DFT results

According to r2SCAN+U, CaLaAgFeO6 (P1) has a stiffness coefficient c11 of 185 GPa, a stiffness coefficient c12 of 91.7 GPa, a stiffness coefficient c13 of 103 GPa, a stiffness coefficient c22 of 170 GPa, a stiffness coefficient c23 of 111 GPa and a stiffness coefficient c33 of 227 GPa. At the r2SCAN level, KNa2P3O9 (P-1) shows a stiffness coefficient c45 of 0.6 GPa, a stiffness coefficient c46 of 3.8 GPa and a stiffness coefficient c56 of 3.7 GPa. According to r2SCAN, Pt3CoGe4 (Pm, #6) has a stiffness coefficient c44 of 78.2 GPa, a stiffness coefficient c55 of 95.0 GPa, a stiffness coefficient c66 of 77.4 GPa, a stiffness coefficient c15 of 0.3 GPa, a stiffness coefficient c25 of -7.6 GPa and a stiffness coefficient c35 of -3.1 GPa. At the r2SCAN level, SnPtPdMg (F-43m, #216) shows a stiffness coefficient c11 of 159 GPa, a stiffness coefficient c12 of 131 GPa and a stiffness coefficient c44 of 68.6 GPa.